Calculated properties

crystal & symmetry & system & theory & remark & result \\
\hline
In5AlP4Sb2 & P3m1 & - & PET-OMAD-S (machine-learned potential) & - & compression modulus 56 GPa \\
V-Cu-Sn compound VCuSn$_2$ & P4/mmm, tetragonal & - & PET-OMat-S (machine-learned potential) & not the ground state & formation energy per atom 0.20 eV atom⁻¹ \\
titanium palladium gallium antimonide (Ti$_2$Pd$_2$GaSb) & Ama2, orthorhombic & - & PBEsol & doubtful: it relaxed to a cell whose proportions differ from the given one's by over 8% & CBM effective mass 1.05 m0 \\
PbS & Cmcm & - & LDA & doubtful & k at 589 nm 1.360 \\
Mg-Cu-Ga compound Mg$_4$CuGa & I422, tetragonal & (110) plane strained biaxially by +0.8% & HSE06 & - & N(E) within ~0.2 eV of E$_F$ 0.309 states/eV per atom \\
C$_4$H$_8$N$_3$O$_4$As & P1, triclinic & - & r²SCAN+D3(BJ) & doubtful & CBM effective mass 4.89 m0 \\
CuAg$_3$Zn$_2$Si$_2$S$_8$ & P1, triclinic & - & HSE06 & - & theoretical energy band gap 2.57 eV \\
PbGeTeO6 & P-6c2 & - & SevenNet-l3i5 (machine-learned potential) & - & compression modulus 101 GPa \\